Calculated properties

compound  space group  case  theory  result
Ti$_5$Ge$_2$Si  Fmmm, No. 69  Vac$_{Ge}^{0}$ defect, 32-site supercell  DFT-r2SCAN  density of states N(E) averaged over approximately E$_F$ ± 0.4 eV 1.063 states/eV per atom
Ca$_3$PdAl$_3$Ge$_2$  P31m, No. 157  Si$_{Ge}$ defect, substituted fraction x = 1/6  DFT-PBEsol  density of states N(E) averaged over approximately E$_F$ ± 0.4 eV 0.382 states/eV per atom
Au$_8$Ag$_3$Al$_2$  Cmmm, No. 65  -  DFT-PBEsol  density of states N(E) averaged over approximately E$_F$ ± 0.4 eV 0.303 states/eV per atom
Nb$_2$MoReSe$_8$  Pmm2, No. 25  Re$_{Nb}^{0}$ defect (site 2 of 2), 24-site supercell  r2SCAN+rVV10  density of states N(E) averaged over approximately E$_F$ ± 0.4 eV 0.329 states/eV per atom
VTa$_4$NbC$_6$  P3m1, No. 156  Mn$_{V}$ defect, substituted fraction x = 1/4  HSEsol  density of states N(E) averaged over approximately E$_F$ ± 0.4 eV 0.271 states/eV per atom; electron spin polarization in an energy window around E$_F$ 2.27 %; total magnetization of the cell 6.073 Bohr magnetons; largest single-site spin moment (m$_{max}$) 3.344 Bohr magnetons
Ca$_2$Nb$_3$O$_8$  C2/m, No. 12  Vac$_{O}^{0}$ defect (next to 2 Nb), 26-site supercell  DFT-HSE06  density of states N(E) averaged over approximately E$_F$ ± 0.4 eV 0.048 states/eV per atom
CaIrCoSi$_2$  I-4m2, No. 119  O$_{i}^{0}$ defect, 25-site supercell  DFT-PBEsol  density of states N(E) averaged over approximately E$_F$ ± 0.4 eV 0.391 states/eV per atom
Zr$_4$InN$_2$  Cmcm, No. 63  -  DFT-HSE06  density of states N(E) averaged over approximately E$_F$ ± 0.4 eV 0.302 states/eV per atom